Calculated properties

orthorhombic HfMoGe (Pnma), +1% (010) biaxial strain, out-of-plane dimension fixed by DFT (r2SCAN) → lowest optical-branch frequency at the BZ center (negative for an imaginary mode) 82.11 cm^-1
tetragonal Be₂PbSiP₄ (I-4) by DFT (r2SCAN) → lowest optical-branch frequency at the BZ center (negative for an imaginary mode) 114.2 cm^-1, direction-averaged lattice contribution to the thermal conductivity at 300 K 28.23 W m-1 K-1, lattice thermal conductivity perpendicular to the c axis at 300 K 29.65 W m-1 K-1, lattice thermal conductivity parallel to c (300 K) 25.38 W m-1 K-1, orientation-averaged phonon thermal conductivity at 300 K for isotopically pure material 28.50 W m-1 K-1
VAu3 (Pm-3m) by DFT (PBEsol) → V/N 16.6 A^3/atom
AlGa3N3As (Cm) by DFT (r2SCAN) (remark: without LO-TO splitting) → highest phonon wavenumber at q = 0 (without LO–TO splitting) 603 cm^-1
hexagonal Ti (P6/mmm), +1.2% [1-100] uniaxial strain by hybrid DFT (HSE06) → lowest optical-branch frequency at the BZ center (negative for an imaginary mode) 93.89 cm^-1
tetragonal Mg₃Y₂Mn (P4/mmm) by DFT (PBEsol) → elastic stiffness constant C13 42.29 GPa, elastic stiffness constant C33 54.85 GPa, elastic stiffness constant C44 44.80 GPa, largest single-site spin moment (m_max) 3.765 Bohr magnetons, polycrystalline Poisson's ratio ν (Hill average) 0.289, longitudinal wave speed cL in a polycrystal 4.556 km s⁻¹
trigonal LaAgCdSb₂ (P3m1), +4.5% shear, axes [11-20] and [1-100] by hybrid DFT (HSE06) → mean nearest-neighbor separation 2.917 angstrom, shortest La–neighbor distance in the first coordination shell 3.200 angstrom, maximum distance from La to its first-shell neighbors 4.071 angstrom
monoclinic Al₄Se₃S₃ (Cm) by HSE06+D3(BJ) → ΔEf -1.13 eV/atom